| Crystal | Symmetry | Case | Theory | Remark | Result |
|---|---|---|---|---|---|
| bare W(110) | - | surface W atom (bonded to 10 W, and to Ti of the adsorbate; level with the adsorbate-free surface's top heavy atom) beside the adsorbed product of the step TiCl4 → TiCl3* + Cl*, coverage 0.88 per nm² | r2SCAN ΔSCF on r2SCAN+rVV10 geometries | its lab check passed, but had no case like this; the product may have lower forms | W 4f7/2 core-level binding energy (CLBE, Fermi-level reference, aligned to one measured peak) 30.92 eV; W 4f7/2 binding energy shift relative to the substrate peak -0.47 eV; initial-state contribution to the W 4f7/2 core-level shift relative to the substrate peak -0.41 eV; W 4f7/2 final-state shift vs. the substrate line -0.06 eV |
| gaseous Ta(SH)4 | - | name: tetrakis(sulfanyl)tantalum | binary-encounter-Bethe (BEB) theory on G0W0 levels//ωB97X-D3(BJ) | not checked against measurements | electron collisional ionisation rate coefficient in a Maxwellian plasma with kT_e = 2 eV 1.1e-15 m³/s; electron collisional ionisation rate coefficient in a Maxwellian plasma with kT_e = 3 eV 7.6e-15 m³/s; electron collisional ionisation rate coefficient in a Maxwellian plasma with kT_e = 5 eV 4.3e-14 m³/s; electron collisional ionisation rate coefficient in a Maxwellian plasma with kT_e = 10 eV 1.9e-13 m³/s |
| hydroxylated α-Al2O3(0001), with 15.3 bridging OH per nm² | - | Al atom (in C4H10AlO3; bonded to 2 C and O, and to 2 O of the surface) of the adsorbed product of the step O-AlEt2* + O3 → O-AlEt(CH2CH2-OOOH)* (earlier: AlEt3 monomer binds at O-H and loses Et as C2H6), coverage 0.73 per nm² | PBEsol ΔSCF on r2SCAN+rVV10 geometries | its lab check passed, but had no case like this; the product may have lower forms | Al 2p3/2 binding energy shift relative to the substrate peak -0.22 eV |
| single palladium atom adsorbed on the silicon-terminated (001) face of PdSi in the MnP structure | - | unreconstructed surface, lowest-energy termination | RPBE + transition-state theory with r2SCAN vibrations | the same calculation in r2SCAN missed its lab check on pure metals' adatoms; its lowest form is 2 × Si vacancy plus 2 × Si adatom plus Pd adatom; a lower path may exist; a lower form of the defect may exist; may depend on the cell's size; this ideal face wouldn't be stable in equilibrium | base-10 logarithm of the defect diffusion coefficient (cm²/s) parallel to [010] at 300 °C -12.5 |
| calcium- and tin-codoped wurtzite AlN, with 25% and 25% of cation sites occupied, respectively | - | stress-free, Al₂₄Ca₁₂Sn₁₂N₄₈ SQS supercell, one configuration | r2SCAN+rVV10 | - | mean Z* of N normal to the c axis -2.64 e; average Born effective charge of N, ∥ c -2.75 e |
| bare Al(111) | - | C atom (in C6H18N3Sn; bonded to 3 H and N; one of 6 alike) of reacted Sn(NMe2)4 (split into C6H18N3Sn (on Al) and C2H6N (on Al)), coverage 0.91 per nm² | RPBE ΔSCF on r2SCAN+rVV10 geometries | its lab check passed, but had no case like this; other products may be lower | C 1s core-level binding energy (CLBE, Fermi-level reference, aligned to one measured peak) 285.42 eV |
| a single Ir adatom at an A step (with a square microfacet) of Hf(0001) | - | - | PBEsol | the same calculation in r2SCAN+rVV10 missed its lab check on metal adatoms | E_ads at the step foot (vs. free atom, negative = bound) -10.009 eV |
| wurtzite ZnO | P63mc | vacancy of Zn next to interstitial H, net spin 2 μB at charge +1 and 1 μB at charge 0 | HISS | from an extrapolated curve; such barriers missed their lab check, and real ones can be far lower | Eb,n (classical, CC diagram, q = +1 before capture) 0.51 eV |
| monoclinic cobalt monogermanide | C2/m | - | PBEsol | not checked against measurements | squared Drude plasma frequency in energy units, xx, along a 6.37 eV²; (ħω_p,yy)² along b 40.9 eV²; zz component of the squared Drude plasma energy 9.03 eV² |
| beta-trisilicon tetranitride | P6₃/m | aluminum on the silicon site (Al_Si), uncharged defect with 1 unpaired spin, mean over directions | HSE06 (partly with r2SCAN force constants) + T-matrix and Boltzmann transport | the same calculation in r2SCAN missed its lab check; leaves out scattering by the defect's spin or reorientation; this method makes the pure crystal's conductivity far too high | κL at 300 K with 1 × 10¹⁷ defects/cm³ 204 W/mK; 300 K lattice thermal conductivity at a defect density of 1E18 cm-3 202 W/mK; κph (T = 300 K, n_def = 1 × 10¹⁹ cm⁻³) 186 W/mK; κL at 300 K with 1 × 10²⁰ defects/cm³ 122 W/mK; lattice thermal conductivity at 300 K for a defect concentration of 1 × 10²¹ cm⁻³ 50.8 W/mK |
| hexagonal germanium(IV) oxide | - | silicon-aluminum pair (Si_Ge–Al_Ge), charge 0, spin 1/2, about C1 symmetry, nucleus: Ge with 4 O at 1.72 to 1.82 Å, 1.82 Å from the atom with the most spin | r2SCAN on HSE06 geometries | HSE06, which gave the structure, may spread the hole too far | ⁷³Ge NQCC (eQV_zz/h) -30.4 MHz; integrated spin magnetization in the atom's Voronoi volume -0.009 electrons |
| luzonite Ga3AlAs4 | P-43m | Cd on Al's site, an ordered alloy | HSE06 | not checked against measurements | highest stable defect charge state 0.00 e; lower limit of the stable charge states -1 e |